Computed values

Compound & Symmetry & System & Method & Remark & Result \\
\hline
rhombohedral In$_5$NP$_4$(11$\bar{2}$0) slab & R3m & d$_{slab}$ = 6.1 Å & PET-MAD-S 1.6+D3(BJ) (machine-learned potential) & - & surface energy 0.85 J/m2 \\
GdF3 & Pnma & (010) surface, 7.0 Å film & PBEsol & - & ionization energy 8.77 eV \\
SrLa5Au6 & C2/m & Pt substituting for Au (next to 6 Au, 6 La and 2 Sr), 1 in 18 & r2SCAN+rVV10 & - & density of states within about 0.4 eV of the Fermi level 0.753 states/eV per atom \\
trigonal Al$_2$MnMo$_3$C$_2$(11$\bar{2}$0) slab & P3m1 & d$_{slab}$ = 4.4 Å & PBEsol & - & mean distance to the nearest neighbour 2.149 Å; distance between the film's outermost nuclei 3.269 Å; shortest distance between two atoms 1.884 Å \\
monoclinic In$_2$Sb$_2$S$_3$Te$_3$ & Pm & - & r2SCAN+D3(BJ) & - & volume 27.5 Å³/atom \\
trigonal Ag$_7$AuCu & P312 & - & r²SCAN & - & transverse speed of sound in a polycrystal 1.558 km/s; elastic Debye temperature 205.1 K \\
RuRhCo & P3m1 & neutral Ru-on-Co antisite, 27-atom cell & r²SCAN & doubtful & net spin moment of the cell 16.53 μB \\
Mg2NiO4 & Imma & Au substituting for Ni, 1 in 8 & r2SCAN+rVV10 & - & substitution energy 2.80 eV \\
trigonal Pb$_3$Se$_2$Te(11$\bar{2}$0) slab & P$\bar{3}$m1 & d$_{slab}$ = 4.4 Å & r²SCAN & - & mean distance to the nearest neighbour 2.864 Å; distance between the film's outermost nuclei 2.277 Å; shortest distance between two atoms 2.826 Å \\
La3ScZn4 & P4/mmm & (110) surface, 4.9 Å film & PBEsol & - & density of states within about 0.2 eV of the Fermi level 1.261 states/eV per atom \\
MgCu2SiSe4 & Pmn21 & Au substituting for Cu, 1 in 8 & r2SCAN+rVV10 & doubtful: it includes the strain energy of another functional's geometry & substitution energy 0.78 eV \\
Zr8C3N5 & Cm & neutral C vacancy (site 3 of 3), 48-atom cell & PBEsol & - & density of states within about 0.4 eV of the Fermi level 0.270 states/eV per atom \\
LaAlGe2 & P-3m1 & - & HSEsol & - & density of states within about 0.4 eV of the Fermi level 0.284 states/eV per atom; shear modulus (Hill average) 35.39 GPa; Young's modulus (Hill average) 91.99 GPa; elastic constant C11 117.7 GPa; elastic constant C12 63.40 GPa; elastic constant C13 50.03 GPa \\
cubic PdW$_3$ & Pm$\bar{3}$n & - & PBEsol & - & volume 15.4 Å³/atom \\
cubic GaAl$_3$Ru$_4$Mn$_4$Nb$_4$ & P$\bar{4}$3m & - & OFR2 & doubtful: it includes the strain energy of another functional's geometry & energy of mixing from NbMnRuGa and NbMnRuAl in the F-43m structure -1.077 meV/atom \\
orthorhombic Cu$_3$Mg$_5$Au$_6$ & Amm2 & - & HSE06 & - & calculated band gap 0.00 eV \\
orthorhombic SnSrS$_2$(100) slab & Pmn2$_1$ & d$_{slab}$ = 4.1 Å & HLE17 & - & calculated band gap 2.59 eV \\
MnIr2Ni6 & P-1 & - & r2SCAN+rVV10 & not the ground state; doubtful: it includes the strain energy of another functional's geometry & formation energy -0.06 eV/atom \\
tetragonal Ga$_2$TiZr$_2$ & P4/mbm & - & SevenNet-0 (machine-learned potential) & - & formation energy -0.52 eV/atom \\
monoclinic CuNiLa$_2$Si$_4$ & C2 & - & BEEF-vdW & - & density of states within about 0.4 eV of the Fermi level 0.339 states/eV per atom \\
tetragonal Ga$_4$La$_9$(101) slab & I4/m & d$_{slab}$ = 9.3 Å & HSE06 & doubtful: it includes the strain energy of another functional's geometry & surface energy 0.85 J/m2 \\
orthorhombic CuLa$_3$(100) slab & Imm2 & d$_{slab}$ = 3.6 Å & PET-MAD-S 1.6 (machine-learned potential) & - & surface energy 0.91 J/m2 \\
orthorhombic Ga$_3$InZn$_4$Ca$_2$ & C222 & substitutional Li impurity at the Zn site (site 1 of 3), on 1 of 12 sublattice sites & r2SCAN+SOC & - & substitution energy 0.19 eV \\
Rh4SiP & R-3m & S substituting for P, 1 in 4 & BEEF-vdW & doubtful & substitution energy 1.25 eV \\
hexagonal PdLaCd & P$\bar{6}$2m & - & OFR2 & doubtful: it includes the strain energy of another functional's geometry & formation energy -0.70 eV/atom \\
Ta4WC2N3 & P3m1 & V substituting for Ta (site 2 of 4), 1 in 16 & HSE06 & - & density of states within about 0.4 eV of the Fermi level 0.232 states/eV per atom \\
ZrTaIr2Si2 & P21/m & Nb substituting for Ta, 1 in 4 & PBEsol & - & density of states within about 0.4 eV of the Fermi level 0.482 states/eV per atom \\
Zn$_5$Ir$_4$ & - & slab cut parallel to the (110) plane, parent-cubic {100} orientation, thickness of about 11 Å, with replacement of the outermost zinc by cadmium & r²SCAN & - & work function 4.81 eV \\
tetragonal Nb$_5$Se$_4$(101) slab & I4/m & d$_{slab}$ = 12.9 Å & SG4 & - & density of states within about 0.2 eV of the Fermi level 0.623 states/eV per atom \\
tetragonal MgCa$_4$ & I4/m & neutral Mg vacancy, 25-atom supercell & r²SCAN & - & density of states within about 0.4 eV of the Fermi level 1.077 states/eV per atom \\
4H(a)-TaSe$_2$ & - & substitutional As impurity at the Se site (site 3 of 4), on 1 of 24 sublattice sites & HSE06+D3(BJ) & doubtful: it includes the strain energy of another functional's geometry & substitution energy 1.67 eV \\
orthorhombic SnAu$_2$SrSe$_4$(010) slab & I222 & d$_{slab}$ = 15.8 Å & PBEsol & - & calculated smallest direct gap 0.713 eV \\